Relaxed structures from a DFT study of an adlayer of atomic F on Al-terminated D023-ZrAl3(110)

They can include metastable forms and reference structures, such as a clean host or a free molecule. Learned potentials proposed many of the starting structures, and made any amorphous part.

A slab (Al66F6Zr18), relaxed in rev-vdW-DF2 with the first 48 atoms held:
90
Lattice="12.1265 0 0 -0.2084 12.1247 0 0 0 25" pbc="T T F"
Al 6.063 0 6
Al 0.993 1.01 6
Al 8.05 2.021 6
Al 2.979 3.031 6
Al 10.036 4.042 6
Al 4.966 5.052 6
Al -0.104 6.062 6
Al 6.952 7.073 6
Al 1.882 8.083 6
Al 8.938 9.094 6
Al 3.869 10.104 6
Al 10.925 11.114 6
Al 3.529 0.505 7.417
Zr 10.662 1.439 7.417
Zr 5.437 2.602 7.417
Al 0.444 3.537 7.417
Al 7.502 4.546 7.417
Zr 2.508 5.481 7.417
Zr 9.41 6.644 7.417
Al 4.416 7.579 7.417
Al 11.474 8.588 7.417
Zr 6.481 9.523 7.417
Zr 1.256 10.685 7.417
Al 8.389 11.62 7.417
Al 6.063 0 8.834
Al 0.993 1.01 8.834
Al 8.05 2.021 8.834
Al 2.979 3.031 8.834
Al 10.036 4.042 8.834
Al 4.966 5.052 8.834
Al -0.104 6.062 8.834
Al 6.952 7.073 8.834
Al 1.882 8.083 8.834
Al 8.938 9.094 8.834
Al 3.869 10.104 8.834
Al 10.925 11.114 8.834
Zr 3.451 0.581 10.25
Al 10.584 1.516 10.25
Al 5.515 2.525 10.25
Zr 0.522 3.46 10.25
Zr 7.423 4.623 10.25
Al 2.43 5.558 10.25
Al 9.488 6.567 10.25
Zr 4.495 7.502 10.25
Zr 11.396 8.665 10.25
Al 6.403 9.599 10.25
Al 1.334 10.608 10.25
Zr 8.467 11.543 10.25
Al 6.065 0.001 11.595
Al 8.059 2.021 11.607
Al 10.059 4.062 11.618
Al -0.102 6.061 11.641
Al 1.858 8.06 11.619
Al 3.858 10.1 11.606
Al 1.005 1.018 11.708
Al 2.981 3.017 11.703
Al 4.983 5.057 11.707
Al 6.937 7.069 11.694
Al 8.938 9.11 11.692
Al 10.915 11.106 11.707
Zr 2.526 5.469 13.003
Zr 9.373 6.676 12.991
Zr 6.487 9.516 13.035
Zr 10.658 1.441 13.065
Zr 5.45 2.593 13.069
Zr 1.26 10.683 13.066
Al 0.508 3.488 13.228
Al 11.404 8.639 13.245
Al 3.489 0.551 13.307
Al 7.457 4.605 13.344
Al 4.475 7.524 13.342
Al 8.435 11.56 13.324
Al 8.043 2.001 14.27
Al 9.995 3.996 14.323
Al 1.927 8.139 14.322
Al 3.895 10.118 14.265
Al 5.857 12.103 14.253
Al 12.008 6.069 14.411
Al 0.956 0.994 14.56
Al 3.007 3.085 14.555
Al 4.914 5.005 14.573
Al 10.986 11.155 14.568
Al 7.008 7.095 14.716
Al 8.916 9.007 14.709
F 11.057 4.977 15.591
F 0.864 7.144 15.583
F 1.971 2.05 15.754
F 5.932 6.032 15.81
F 9.977 10.103 15.779
F 7.905 8.118 16.049

A slab (Al66F9Zr18), relaxed in rev-vdW-DF2 with the first 48 atoms held:
93
Lattice="12.1265 0 0 -0.2084 12.1247 0 0 0 25" pbc="T T F"
Al 6.063 0 6
Al 0.993 1.01 6
Al 8.05 2.021 6
Al 2.979 3.031 6
Al 10.036 4.042 6
Al 4.966 5.052 6
Al -0.104 6.062 6
Al 6.952 7.073 6
Al 1.882 8.083 6
Al 8.938 9.094 6
Al 3.869 10.104 6
Al 10.925 11.114 6
Al 3.529 0.505 7.417
Zr 10.662 1.439 7.417
Zr 5.437 2.602 7.417
Al 0.444 3.537 7.417
Al 7.502 4.546 7.417
Zr 2.508 5.481 7.417
Zr 9.41 6.644 7.417
Al 4.416 7.579 7.417
Al 11.474 8.588 7.417
Zr 6.481 9.523 7.417
Zr 1.256 10.685 7.417
Al 8.389 11.62 7.417
Al 6.063 0 8.834
Al 0.993 1.01 8.834
Al 8.05 2.021 8.834
Al 2.979 3.031 8.834
Al 10.036 4.042 8.834
Al 4.966 5.052 8.834
Al -0.104 6.062 8.834
Al 6.952 7.073 8.834
Al 1.882 8.083 8.834
Al 8.938 9.094 8.834
Al 3.869 10.104 8.834
Al 10.925 11.114 8.834
Zr 3.451 0.581 10.25
Al 10.584 1.516 10.25
Al 5.515 2.525 10.25
Zr 0.522 3.46 10.25
Zr 7.423 4.623 10.25
Al 2.43 5.558 10.25
Al 9.488 6.567 10.25
Zr 4.495 7.502 10.25
Zr 11.396 8.665 10.25
Al 6.403 9.599 10.25
Al 1.334 10.608 10.25
Zr 8.467 11.543 10.25
Al 6.064 0 11.654
Al 0.994 1.012 11.682
Al 8.05 2.02 11.655
Al 2.978 3.03 11.682
Al 10.037 4.042 11.655
Al 4.967 5.054 11.682
Al -0.105 6.061 11.654
Al 6.951 7.072 11.681
Al 1.883 8.084 11.655
Al 8.94 9.095 11.682
Al 3.868 10.103 11.655
Al 10.923 11.113 11.682
Zr 10.675 1.427 13.013
Zr 5.423 2.616 13.014
Zr 2.521 5.469 13.013
Zr 9.396 6.657 13.013
Zr 6.494 9.511 13.013
Zr 1.242 10.699 13.013
Al 3.46 0.572 13.229
Al 0.509 3.473 13.229
Al 7.433 4.614 13.229
Al 4.482 7.515 13.229
Al 11.406 8.655 13.23
Al 8.454 11.557 13.23
Al 8.05 2.021 14.438
Al 10.036 4.04 14.438
Al -0.102 6.063 14.437
Al 1.882 8.081 14.438
Al 3.87 10.105 14.438
Al 5.854 12.123 14.437
Al 0.947 0.964 14.559
Al 3.025 3.079 14.559
Al 4.92 5.006 14.559
Al 6.998 7.12 14.558
Al 8.893 9.048 14.559
Al 10.971 11.161 14.559
F 7.17 0.898 15.659
F 1.984 2.022 15.728
F 8.925 3.146 15.662
F 11.143 4.939 15.66
F 5.957 6.062 15.728
F 0.77 7.188 15.663
F 2.989 8.98 15.66
F 9.931 10.106 15.728
F 4.743 11.229 15.663

A slab (Al66F9Zr18), relaxed in rev-vdW-DF2 with the first 48 atoms held:
93
Lattice="12.1265 0 0 -0.2084 12.1247 0 0 0 25" pbc="T T F"
Al 6.063 0 6
Al 0.993 1.01 6
Al 8.05 2.021 6
Al 2.979 3.031 6
Al 10.036 4.042 6
Al 4.966 5.052 6
Al -0.104 6.062 6
Al 6.952 7.073 6
Al 1.882 8.083 6
Al 8.938 9.094 6
Al 3.869 10.104 6
Al 10.925 11.114 6
Al 3.529 0.505 7.417
Zr 10.662 1.439 7.417
Zr 5.437 2.602 7.417
Al 0.444 3.537 7.417
Al 7.502 4.546 7.417
Zr 2.508 5.481 7.417
Zr 9.41 6.644 7.417
Al 4.416 7.579 7.417
Al 11.474 8.588 7.417
Zr 6.481 9.523 7.417
Zr 1.256 10.685 7.417
Al 8.389 11.62 7.417
Al 6.063 0 8.834
Al 0.993 1.01 8.834
Al 8.05 2.021 8.834
Al 2.979 3.031 8.834
Al 10.036 4.042 8.834
Al 4.966 5.052 8.834
Al -0.104 6.062 8.834
Al 6.952 7.073 8.834
Al 1.882 8.083 8.834
Al 8.938 9.094 8.834
Al 3.869 10.104 8.834
Al 10.925 11.114 8.834
Zr 3.451 0.581 10.25
Al 10.584 1.516 10.25
Al 5.515 2.525 10.25
Zr 0.522 3.46 10.25
Zr 7.423 4.623 10.25
Al 2.43 5.558 10.25
Al 9.488 6.567 10.25
Zr 4.495 7.502 10.25
Zr 11.396 8.665 10.25
Al 6.403 9.599 10.25
Al 1.334 10.608 10.25
Zr 8.467 11.543 10.25
Al 6.084 0.017 11.626
Al 12.012 6.059 11.649
Al 1.859 8.064 11.62
Al 3.867 10.102 11.62
Al 1.006 1.01 11.696
Al 8.062 2.022 11.654
Al 2.98 3.025 11.678
Al 10.038 4.042 11.654
Al 4.967 5.058 11.678
Al 6.94 7.073 11.683
Al 8.939 9.103 11.683
Al 10.925 11.106 11.694
Zr 10.678 1.428 13.011
Zr 5.41 2.63 12.995
Zr 2.54 5.457 12.991
Zr 9.372 6.678 12.994
Zr 6.492 9.503 13.038
Zr 1.265 10.683 13.073
Al 11.4 8.649 13.249
Al 8.457 11.548 13.247
Al 3.491 0.569 13.348
Al 0.531 3.472 13.253
Al 7.418 4.621 13.267
Al 4.485 7.497 13.371
Al 1.938 8.125 14.322
Al 3.896 10.099 14.283
Al 5.82 12.062 14.329
Al 8.008 1.987 14.425
Al 10.021 4.044 14.419
Al -0.077 6.096 14.417
Al 0.936 0.978 14.566
Al 10.975 11.173 14.559
Al 3.016 3.073 14.704
Al 4.923 4.969 14.717
Al 7.041 7.101 14.727
Al 8.911 9.033 14.71
F 7.083 0.891 15.621
F 8.935 3.102 15.629
F 11.114 4.989 15.616
F 0.872 7.175 15.608
F 1.933 2.017 15.794
F 5.993 6.023 15.831
F 9.964 10.133 15.773
F 3.937 4.048 16.049
F 7.935 8.12 16.059

A slab (Al66F9Zr18), relaxed in rev-vdW-DF2 with the first 48 atoms held:
93
Lattice="12.1265 0 0 -0.2084 12.1247 0 0 0 25" pbc="T T F"
Al 6.063 0 6
Al 0.993 1.01 6
Al 8.05 2.021 6
Al 2.979 3.031 6
Al 10.036 4.042 6
Al 4.966 5.052 6
Al -0.104 6.062 6
Al 6.952 7.073 6
Al 1.882 8.083 6
Al 8.938 9.094 6
Al 3.869 10.104 6
Al 10.925 11.114 6
Al 3.529 0.505 7.417
Zr 10.662 1.439 7.417
Zr 5.437 2.602 7.417
Al 0.444 3.537 7.417
Al 7.502 4.546 7.417
Zr 2.508 5.481 7.417
Zr 9.41 6.644 7.417
Al 4.416 7.579 7.417
Al 11.474 8.588 7.417
Zr 6.481 9.523 7.417
Zr 1.256 10.685 7.417
Al 8.389 11.62 7.417
Al 6.063 0 8.834
Al 0.993 1.01 8.834
Al 8.05 2.021 8.834
Al 2.979 3.031 8.834
Al 10.036 4.042 8.834
Al 4.966 5.052 8.834
Al -0.104 6.062 8.834
Al 6.952 7.073 8.834
Al 1.882 8.083 8.834
Al 8.938 9.094 8.834
Al 3.869 10.104 8.834
Al 10.925 11.114 8.834
Zr 3.451 0.581 10.25
Al 10.584 1.516 10.25
Al 5.515 2.525 10.25
Zr 0.522 3.46 10.25
Zr 7.423 4.623 10.25
Al 2.43 5.558 10.25
Al 9.488 6.567 10.25
Zr 4.495 7.502 10.25
Zr 11.396 8.665 10.25
Al 6.403 9.599 10.25
Al 1.334 10.608 10.25
Zr 8.467 11.543 10.25
Al 10.01 4.027 11.634
Al -0.092 6.087 11.631
Al 1.884 8.091 11.649
Al 0.994 1.016 11.687
Al 8.042 2.015 11.65
Al 2.972 3.03 11.676
Al 4.968 5.054 11.674
Al 6.953 7.066 11.688
Al 8.947 9.095 11.688
Al 3.871 10.103 11.657
Al 10.927 11.114 11.684
Al 5.856 12.123 11.654
Zr 10.678 1.428 13.016
Zr 5.405 2.633 12.991
Zr 2.538 5.45 12.992
Zr 6.499 9.505 13.016
Zr 1.25 10.696 13.01
Zr 9.41 6.646 13.06
Al 3.458 0.582 13.244
Al 7.431 4.601 13.244
Al 11.428 8.645 13.224
Al 8.462 11.559 13.232
Al 4.49 7.485 13.256
Al 0.523 3.475 13.363
Al 10.066 4.081 14.345
Al 11.998 6.024 14.339
Al 6.06 0.022 14.424
Al 8.066 2.071 14.433
Al 1.867 8.037 14.43
Al 3.857 10.092 14.431
Al 0.955 0.942 14.569
Al 7.006 7.131 14.566
Al 8.904 9.062 14.554
Al 10.975 11.157 14.553
Al 3.05 3.049 14.713
Al 4.93 4.976 14.707
F 7.164 0.939 15.633
F 8.998 3.155 15.64
F 0.776 7.108 15.631
F 2.964 8.971 15.645
F 4.759 11.214 15.639
F 9.942 10.103 15.732
F 2 1.951 15.794
F 5.995 6.075 15.766
F 3.946 4.066 16.051

A slab (Al66F9Zr18), relaxed in rev-vdW-DF2 with the first 48 atoms held:
93
Lattice="12.1265 0 0 -0.2084 12.1247 0 0 0 25" pbc="T T F"
Al 6.063 0 6
Al 0.993 1.01 6
Al 8.05 2.021 6
Al 2.979 3.031 6
Al 10.036 4.042 6
Al 4.966 5.052 6
Al -0.104 6.062 6
Al 6.952 7.073 6
Al 1.882 8.083 6
Al 8.938 9.094 6
Al 3.869 10.104 6
Al 10.925 11.114 6
Al 3.529 0.505 7.417
Zr 10.662 1.439 7.417
Zr 5.437 2.602 7.417
Al 0.444 3.537 7.417
Al 7.502 4.546 7.417
Zr 2.508 5.481 7.417
Zr 9.41 6.644 7.417
Al 4.416 7.579 7.417
Al 11.474 8.588 7.417
Zr 6.481 9.523 7.417
Zr 1.256 10.685 7.417
Al 8.389 11.62 7.417
Al 6.063 0 8.834
Al 0.993 1.01 8.834
Al 8.05 2.021 8.834
Al 2.979 3.031 8.834
Al 10.036 4.042 8.834
Al 4.966 5.052 8.834
Al -0.104 6.062 8.834
Al 6.952 7.073 8.834
Al 1.882 8.083 8.834
Al 8.938 9.094 8.834
Al 3.869 10.104 8.834
Al 10.925 11.114 8.834
Zr 3.451 0.581 10.25
Al 10.584 1.516 10.25
Al 5.515 2.525 10.25
Zr 0.522 3.46 10.25
Zr 7.423 4.623 10.25
Al 2.43 5.558 10.25
Al 9.488 6.567 10.25
Zr 4.495 7.502 10.25
Zr 11.396 8.665 10.25
Al 6.403 9.599 10.25
Al 1.334 10.608 10.25
Zr 8.467 11.543 10.25
Al 10.011 4.028 11.639
Al -0.092 6.087 11.639
Al 0.992 1.017 11.686
Al 8.042 2.017 11.654
Al 2.973 3.033 11.686
Al 4.967 5.05 11.684
Al 6.949 7.063 11.679
Al 1.886 8.091 11.654
Al 8.948 9.097 11.679
Al 3.871 10.105 11.652
Al 10.927 11.114 11.684
Al 5.854 12.122 11.652
Zr 10.676 1.426 13.018
Zr 5.426 2.609 13.009
Zr 2.522 5.468 13.018
Zr 9.384 6.669 13.03
Zr 6.519 9.485 12.992
Zr 1.249 10.696 13.009
Al 3.464 0.568 13.226
Al 7.438 4.607 13.239
Al 11.413 8.651 13.239
Al 0.49 3.492 13.343
Al 4.502 7.498 13.255
Al 8.472 11.535 13.255
Al 10.051 4.111 14.35
Al 8.087 2.063 14.438
Al 11.954 6.047 14.35
Al 1.842 8.044 14.438
Al 3.871 10.073 14.423
Al 5.888 12.123 14.424
Al 0.973 0.964 14.559
Al 3.026 3.053 14.561
Al 4.908 4.983 14.561
Al 10.994 11.174 14.562
Al 7.007 7.124 14.718
Al 8.89 9.039 14.718
F 7.183 0.932 15.642
F 8.997 3.166 15.644
F 0.755 7.117 15.646
F 2.956 8.971 15.642
F 4.776 11.2 15.623
F 2.021 1.987 15.757
F 5.94 6.022 15.765
F 9.973 10.124 15.766
F 7.925 8.104 16.066

A slab (Al66F12Zr18), relaxed in rev-vdW-DF2 with the first 48 atoms held:
96
Lattice="12.1265 0 0 -0.2084 12.1247 0 0 0 25" pbc="T T F"
Al 6.063 0 6
Al 0.993 1.01 6
Al 8.05 2.021 6
Al 2.979 3.031 6
Al 10.036 4.042 6
Al 4.966 5.052 6
Al -0.104 6.062 6
Al 6.952 7.073 6
Al 1.882 8.083 6
Al 8.938 9.094 6
Al 3.869 10.104 6
Al 10.925 11.114 6
Al 3.529 0.505 7.417
Zr 10.662 1.439 7.417
Zr 5.437 2.602 7.417
Al 0.444 3.537 7.417
Al 7.502 4.546 7.417
Zr 2.508 5.481 7.417
Zr 9.41 6.644 7.417
Al 4.416 7.579 7.417
Al 11.474 8.588 7.417
Zr 6.481 9.523 7.417
Zr 1.256 10.685 7.417
Al 8.389 11.62 7.417
Al 6.063 0 8.834
Al 0.993 1.01 8.834
Al 8.05 2.021 8.834
Al 2.979 3.031 8.834
Al 10.036 4.042 8.834
Al 4.966 5.052 8.834
Al -0.104 6.062 8.834
Al 6.952 7.073 8.834
Al 1.882 8.083 8.834
Al 8.938 9.094 8.834
Al 3.869 10.104 8.834
Al 10.925 11.114 8.834
Zr 3.451 0.581 10.25
Al 10.584 1.516 10.25
Al 5.515 2.525 10.25
Zr 0.522 3.46 10.25
Zr 7.423 4.623 10.25
Al 2.43 5.558 10.25
Al 9.488 6.567 10.25
Zr 4.495 7.502 10.25
Zr 11.396 8.665 10.25
Al 6.403 9.599 10.25
Al 1.334 10.608 10.25
Zr 8.467 11.543 10.25
Al 6.064 0.002 11.661
Al 0.992 1.011 11.668
Al 8.048 2.02 11.661
Al 2.979 3.032 11.668
Al 10.037 4.043 11.661
Al 4.965 5.053 11.668
Al 12.02 6.062 11.661
Al 6.952 7.074 11.668
Al 1.883 8.085 11.661
Al 8.938 9.094 11.669
Al 3.867 10.103 11.661
Al 10.925 11.115 11.668
Zr 10.694 1.409 12.999
Zr 5.405 2.634 12.998
Zr 2.54 5.45 12.999
Zr 9.377 6.676 12.998
Zr 6.512 9.492 12.999
Zr 1.224 10.717 12.998
Al 3.425 0.606 13.276
Al 0.532 3.45 13.266
Al 7.398 4.648 13.276
Al 4.505 7.492 13.266
Al 11.371 8.689 13.276
Al 8.477 11.533 13.266
Al 6.058 0.008 14.428
Al 8.041 2.027 14.427
Al 10.031 4.05 14.428
Al 12.014 6.068 14.427
Al 1.877 8.091 14.428
Al 3.86 10.11 14.427
Al 0.927 0.967 14.721
Al 3.026 3.102 14.721
Al 4.9 5.009 14.72
Al 6.998 7.143 14.72
Al 8.873 9.05 14.721
Al 10.971 11.184 14.72
F 8.933 3.139 15.646
F 0.779 7.18 15.646
F 4.752 11.221 15.646
F 7.163 0.908 15.65
F 11.135 4.949 15.65
F 2.981 8.991 15.65
F 1.978 2.033 15.828
F 5.951 6.075 15.828
F 9.924 10.116 15.828
F 3.991 4.026 16.062
F 7.963 8.069 16.062
F -0.189 12.11 16.061

A slab (Al66F12Zr18), relaxed in rev-vdW-DF2 with the first 48 atoms held:
96
Lattice="12.1265 0 0 -0.2084 12.1247 0 0 0 25" pbc="T T F"
Al 6.063 0 6
Al 0.993 1.01 6
Al 8.05 2.021 6
Al 2.979 3.031 6
Al 10.036 4.042 6
Al 4.966 5.052 6
Al -0.104 6.062 6
Al 6.952 7.073 6
Al 1.882 8.083 6
Al 8.938 9.094 6
Al 3.869 10.104 6
Al 10.925 11.114 6
Al 3.529 0.505 7.417
Zr 10.662 1.439 7.417
Zr 5.437 2.602 7.417
Al 0.444 3.537 7.417
Al 7.502 4.546 7.417
Zr 2.508 5.481 7.417
Zr 9.41 6.644 7.417
Al 4.416 7.579 7.417
Al 11.474 8.588 7.417
Zr 6.481 9.523 7.417
Zr 1.256 10.685 7.417
Al 8.389 11.62 7.417
Al 6.063 0 8.834
Al 0.993 1.01 8.834
Al 8.05 2.021 8.834
Al 2.979 3.031 8.834
Al 10.036 4.042 8.834
Al 4.966 5.052 8.834
Al -0.104 6.062 8.834
Al 6.952 7.073 8.834
Al 1.882 8.083 8.834
Al 8.938 9.094 8.834
Al 3.869 10.104 8.834
Al 10.925 11.114 8.834
Zr 3.451 0.581 10.25
Al 10.584 1.516 10.25
Al 5.515 2.525 10.25
Zr 0.522 3.46 10.25
Zr 7.423 4.623 10.25
Al 2.43 5.558 10.25
Al 9.488 6.567 10.25
Zr 4.495 7.502 10.25
Zr 11.396 8.665 10.25
Al 6.403 9.599 10.25
Al 1.334 10.608 10.25
Zr 8.467 11.543 10.25
Al 6.076 0.001 11.642
Al 10.017 4.031 11.646
Al 0.983 1.024 11.745
Al 8.062 2.038 11.651
Al 2.982 3.037 11.655
Al 4.967 5.063 11.666
Al -0.104 6.046 11.669
Al 6.951 7.075 11.684
Al 1.902 8.061 11.659
Al 8.928 9.097 11.67
Al 3.88 10.079 11.674
Al 10.907 11.112 11.75
Zr 5.415 2.649 12.978
Zr 2.54 5.44 13.009
Zr 9.402 6.674 13.019
Zr 6.47 9.512 13.028
Zr 1.27 10.692 13.029
Al 3.559 0.583 13.115
Zr 10.67 1.395 13.105
Al 8.328 11.599 13.134
Al 7.419 4.642 13.23
Al 4.486 7.487 13.245
Al 11.431 8.63 13.211
Al 0.511 3.487 13.265
Al 7.905 2.069 14.417
Al 10.049 4.096 14.418
Al 6.028 0.005 14.457
Al -0.09 6.084 14.461
Al 1.904 8.103 14.467
Al 8.922 9.102 14.521
Al 3.854 10.081 14.49
Al 7.02 7.151 14.578
Al 3.039 3.028 14.691
Al 4.905 4.998 14.719
Al 11.36 11.059 14.991
Al 1.771 0.166 15.188
F 10.741 0.521 15.155
F 8.977 3.078 15.582
F 7.144 0.9 15.68
F 11.128 4.986 15.686
F 0.792 7.2 15.685
F 3.072 8.889 15.722
F 4.71 11.253 15.713
F 5.992 6.081 15.765
F 10.025 10.077 15.757
F 2.253 1.769 15.894
F 3.99 3.992 16.039
F 0.377 11.733 16.454

A slab (Al66F12Zr18), relaxed in rev-vdW-DF2 with the first 48 atoms held:
96
Lattice="12.1265 0 0 -0.2084 12.1247 0 0 0 25" pbc="T T F"
Al 6.063 0 6
Al 0.993 1.01 6
Al 8.05 2.021 6
Al 2.979 3.031 6
Al 10.036 4.042 6
Al 4.966 5.052 6
Al -0.104 6.062 6
Al 6.952 7.073 6
Al 1.882 8.083 6
Al 8.938 9.094 6
Al 3.869 10.104 6
Al 10.925 11.114 6
Al 3.529 0.505 7.417
Zr 10.662 1.439 7.417
Zr 5.437 2.602 7.417
Al 0.444 3.537 7.417
Al 7.502 4.546 7.417
Zr 2.508 5.481 7.417
Zr 9.41 6.644 7.417
Al 4.416 7.579 7.417
Al 11.474 8.588 7.417
Zr 6.481 9.523 7.417
Zr 1.256 10.685 7.417
Al 8.389 11.62 7.417
Al 6.063 0 8.834
Al 0.993 1.01 8.834
Al 8.05 2.021 8.834
Al 2.979 3.031 8.834
Al 10.036 4.042 8.834
Al 4.966 5.052 8.834
Al -0.104 6.062 8.834
Al 6.952 7.073 8.834
Al 1.882 8.083 8.834
Al 8.938 9.094 8.834
Al 3.869 10.104 8.834
Al 10.925 11.114 8.834
Zr 3.451 0.581 10.25
Al 10.584 1.516 10.25
Al 5.515 2.525 10.25
Zr 0.522 3.46 10.25
Zr 7.423 4.623 10.25
Al 2.43 5.558 10.25
Al 9.488 6.567 10.25
Zr 4.495 7.502 10.25
Zr 11.396 8.665 10.25
Al 6.403 9.599 10.25
Al 1.334 10.608 10.25
Zr 8.467 11.543 10.25
Al 6.083 0.01 11.633
Al 8.047 2.03 11.628
Al 9.996 4.031 11.647
Al 2.998 3.034 11.678
Al 4.981 5.059 11.72
Al 12.013 6.058 11.663
Al 6.951 7.077 11.683
Al 1.894 8.07 11.658
Al 8.93 9.1 11.67
Al 3.879 10.092 11.666
Al 10.907 11.114 11.75
Al 0.988 1.032 11.755
Zr 5.437 2.627 13.047
Zr 2.509 5.463 13.043
Zr 9.406 6.682 13.022
Zr 6.472 9.52 13.028
Zr 1.265 10.689 13.025
Al 3.571 0.56 13.096
Zr 10.659 1.4 13.099
Al 8.325 11.608 13.13
Al 0.398 3.548 13.193
Al 7.453 4.631 13.213
Al 4.447 7.571 13.191
Al 11.431 8.632 13.209
Al 7.974 2.051 14.407
Al 10.044 4.106 14.447
Al 2.877 3.096 14.545
Al 12.008 6.115 14.488
Al 1.865 8.127 14.488
Al 8.915 9.1 14.528
Al 3.839 10.089 14.505
Al 5.837 12.1 14.456
Al 4.758 5.16 14.639
Al 7.008 7.138 14.554
Al 11.383 11.066 14.994
Al 1.78 0.206 15.155
F 10.757 0.521 15.152
F 4.709 3.39 15.368
F 8.996 3.08 15.618
F 7.135 0.921 15.672
F 11.12 5.005 15.718
F 5.949 6.04 15.732
F 0.756 7.236 15.721
F 3.058 8.892 15.737
F 10.036 10.083 15.747
F 4.719 11.236 15.727
F 2.287 1.834 15.834
F 0.418 11.796 16.449

A slab (Al66F12Zr18), relaxed in rev-vdW-DF2 with the first 48 atoms held:
96
Lattice="12.1265 0 0 -0.2084 12.1247 0 0 0 25" pbc="T T F"
Al 6.063 0 6
Al 0.993 1.01 6
Al 8.05 2.021 6
Al 2.979 3.031 6
Al 10.036 4.042 6
Al 4.966 5.052 6
Al -0.104 6.062 6
Al 6.952 7.073 6
Al 1.882 8.083 6
Al 8.938 9.094 6
Al 3.869 10.104 6
Al 10.925 11.114 6
Al 3.529 0.505 7.417
Zr 10.662 1.439 7.417
Zr 5.437 2.602 7.417
Al 0.444 3.537 7.417
Al 7.502 4.546 7.417
Zr 2.508 5.481 7.417
Zr 9.41 6.644 7.417
Al 4.416 7.579 7.417
Al 11.474 8.588 7.417
Zr 6.481 9.523 7.417
Zr 1.256 10.685 7.417
Al 8.389 11.62 7.417
Al 6.063 0 8.834
Al 0.993 1.01 8.834
Al 8.05 2.021 8.834
Al 2.979 3.031 8.834
Al 10.036 4.042 8.834
Al 4.966 5.052 8.834
Al -0.104 6.062 8.834
Al 6.952 7.073 8.834
Al 1.882 8.083 8.834
Al 8.938 9.094 8.834
Al 3.869 10.104 8.834
Al 10.925 11.114 8.834
Zr 3.451 0.581 10.25
Al 10.584 1.516 10.25
Al 5.515 2.525 10.25
Zr 0.522 3.46 10.25
Zr 7.423 4.623 10.25
Al 2.43 5.558 10.25
Al 9.488 6.567 10.25
Zr 4.495 7.502 10.25
Zr 11.396 8.665 10.25
Al 6.403 9.599 10.25
Al 1.334 10.608 10.25
Zr 8.467 11.543 10.25
Al 6.093 0.016 11.633
Al 8.067 2.041 11.635
Al 0.958 0.995 11.654
Al 10.034 4.033 11.657
Al 4.966 5.043 11.692
Al 12.012 6.077 11.659
Al 6.945 7.071 11.683
Al 1.888 8.1 11.663
Al 8.925 9.096 11.668
Al 3.87 10.113 11.656
Al 2.97 3 11.752
Al 10.896 11.098 11.757
Zr 2.51 5.499 13.021
Zr 9.402 6.674 13.011
Zr 6.475 9.515 13.011
Zr 1.231 10.715 13.042
Al 3.587 0.493 13.138
Zr 10.7 1.381 13.134
Zr 5.449 2.624 13.05
Al 8.318 11.614 13.144
Al 0.452 3.476 13.216
Al 7.441 4.631 13.219
Al 4.439 7.597 13.195
Al 11.404 8.666 13.232
Al 7.987 2.011 14.422
Al 10.023 4.099 14.438
Al 1.283 0.953 14.459
Al -0.1 6.096 14.464
Al 7.008 7.138 14.549
Al 1.84 8.16 14.494
Al 8.878 9.082 14.506
Al 3.858 10.096 14.491
Al 5.835 12.101 14.469
Al 4.833 5.195 14.556
Al 2.881 3.329 14.659
F 10.789 0.434 15.248
Al 11.478 10.984 15.334
F 4.665 3.367 15.365
F 8.99 3.07 15.612
F 7.124 0.915 15.69
F 2.142 2.057 15.747
F 11.132 4.973 15.677
F 5.951 6.057 15.734
F 0.76 7.211 15.698
F 3.016 8.953 15.717
F 9.888 10.03 15.673
F 4.741 11.208 15.713
F -0.008 10.825 16.875
